First-principles data

According to r2SCAN+rVV10, Ba2ZnAs2 [Ibam] has an isochoric specific heat at 298 K of 0.248 J/(g K). At the r²SCAN level, SrV2O6 [C2/c] shows an isochoric specific heat at 298 K of 0.579 J/(g K).